Calculated properties

CrF3 (bulk) in R-3c, etch reaction CrF3(s) + 2 Hhfac(g) → CrF(hfac)2(g) + 2 HF(g)
functional: HSE06-D3(BJ)//r2SCAN+rVV10
remark: only r2SCAN+rVV10 has a lab check's verdict
overall reaction energy per atom removed: 1.87 eV

(111) surface of CdF2, reaction Cd* + 2 F* + 2 HBr(g) → Cd vacancy + CdBr2(g) + 2 HF(g) at a top Cd atom (originally bonded to 7 F), 1.50 nm² cell
functional: RPBE//r2SCAN+rVV10
remark: r2SCAN+rVV10 missed its lab check on which materials etch
overall reaction energy per atom removed: 0.42 eV

α-AlF3(01-12) at its sixfold site, reaction Al* + 3 F* + 2 CO(g) → Al vacancy + AlF3(CO)2(g) at a top Al atom (originally bonded to 6 F), 1.92 nm² cell
functional: RPBE//r2SCAN+rVV10
remark: not checked against measurements
overall reaction energy per atom removed: 2.61 eV

MgF2(110), reaction Mg* + 2 F* + 2 N2H4(g) → Mg vacancy + MgF2(N2H4)2(g) at a top Mg atom (originally bonded to 5 F), 1.58 nm² cell
functional: RPBE//r2SCAN+rVV10
remark: not checked against measurements
overall reaction energy per atom removed: 2.43 eV

5-coordinated surface site of GaF3 (01-12), reaction Ga* + 3 F* + 3 H2(g) → Ga vacancy + GaH3(g) + 3 HF(g) at a top Ga atom (originally bonded to 5 F), 2.01 nm² cell
functional: rev-vdW-DF2//r2SCAN+rVV10
remark: r2SCAN+rVV10 missed its lab check on which materials etch
overall reaction energy per atom removed: 5.58 eV

fluorinated (110) face of rutile-phase SnO2 carrying 9.3 fluorine atoms per square nanometer, reaction Sn* + 4 F* + NMe3(g) → Sn vacancy + SnF4(NMe3)(g) at a top Sn atom (originally bonded to 5 O and 1 F), 1.29 nm² cell
functional: ωB97M-V//r2SCAN+rVV10
remark: not checked against measurements; sensitive to the slab's thickness
overall reaction energy per atom removed: 4.43 eV

(110) surface of CuCl, reaction Cu* + Cl* + THF(g) → Cu vacancy + CuCl(THF)(g) at a top Cu atom (originally bonded to 3 Cl), 1.60 nm² cell
functional: rev-vdW-DF2//r2SCAN+rVV10
remark: not checked against measurements; the whole slab distorted, so it may not be the real surface
overall reaction energy per atom removed: 1.11 eV

fluorinated (-111) facet of m-ZrO2 carrying 18.0 F per square nanometre, reaction Zr* + 4 F* + Hacnac(g) → Zr vacancy + ZrF3(acnac)(g) + HF(g) (acnac = 4-iminopent-2-en-2-olate) at a top Zr atom (originally bonded to 6 F; already out on the surface, 6.4 Å from its lattice site), in a rebuilt form of the surface, 1.33 nm² cell
functional: RPBE//r2SCAN+rVV10
remark: r2SCAN+rVV10 missed its lab check on which materials etch; the surface has many rebuilt forms, and lower ones may exist; the surface is metastable, as it has a lower form
overall reaction energy per atom removed: 1.09 eV

FeF3(01-12) at its fivefold site, reaction Fe* + 3 F* + 2 SiCl4(g) → Fe vacancy + FeFCl2(g) + 2 SiFCl3(g) at a top Fe atom (originally bonded to 5 F), 1.33 nm² cell
functional: rev-vdW-DF2//r2SCAN+rVV10
remark: r2SCAN+rVV10 missed its lab check on which materials etch
overall reaction energy per atom removed: 2.24 eV

fluorinated anatase TiO2(101) carrying 10.3 F/nm², reaction Ti* + 4 F* + 3 H2(g) → Ti vacancy + TiH3F(g) + 3 HF(g) at a top Ti atom (originally bonded to 4 O and 2 F), 1.16 nm² cell
functional: rev-vdW-DF2//r2SCAN+rVV10
remark: r2SCAN+rVV10 missed its lab check on which materials etch
overall reaction energy per atom removed: 9.50 eV

SrF2 (bulk) in Fm-3m, etch reaction SrF2(s) + 2 HCOOH(g) → Sr(HCOO)2(g) + 2 HF(g)
functional: RPBE//r2SCAN+rVV10
remark: only r2SCAN+rVV10 has a lab check's verdict
overall reaction energy per atom removed: 2.77 eV

sixfold-coordinated site on ScF3(100), reaction Sc* + 3 F* + 3 HI(g) → Sc vacancy + ScI3(g) + 3 HF(g) at a top Sc atom (originally bonded to 6 F), 1.62 nm² cell
functional: ωB97M-V//r2SCAN+rVV10
remark: r2SCAN+rVV10 missed its lab check on which materials etch; includes a rearrangement of the surface; the vacancy's form may be peculiar to r2SCAN+rVV10
overall reaction energy per atom removed: 5.33 eV

(-111) surface of HfF4, reaction Hf* + 4 F* + Si(CH3)3(OCH3)(g) → Hf vacancy + HfF3(OCH3)(g) + SiF(CH3)3(g) at a top Hf atom (originally bonded to 6 F), 1.78 nm² cell
functional: RPBE//r2SCAN+rVV10
remark: r2SCAN+rVV10 missed its lab check on which materials etch
overall reaction energy per atom removed: 0.96 eV

Fe(110) with an adatom, reaction Fe* + 2 HCl(g) + 2 pyridine(g) → FeCl2(py)2(g) + H2(g) (py = pyridine) at the added Fe atom (originally bonded to 4 Fe), 1.44 nm² cell
functional: rev-vdW-DF2//r2SCAN+rVV10
remark: not checked against measurements
overall reaction energy per atom removed: -2.26 eV

(10-10) surface of LaCl3, reaction La* + 3 Cl* + 2 C2H6(g) → La vacancy + LaCl(C2H5)2(g) + 2 HCl(g) at a top La atom (originally bonded to 8 Cl), 1.96 nm² cell
functional: HSE06-D3(BJ)//r2SCAN+rVV10
remark: r2SCAN+rVV10 missed its lab check on which materials etch
overall reaction energy per atom removed: 10.37 eV

CuCl2 (bulk) in C2/m, etch reaction CuCl2(s) + 2 H2O(g) → Cu(OH)2(g) + 2 HCl(g)
functional: RPBE//r2SCAN+rVV10
remark: only r2SCAN+rVV10 has a lab check's verdict; a structure isn't fully relaxed
overall reaction energy per atom removed: 2.02 eV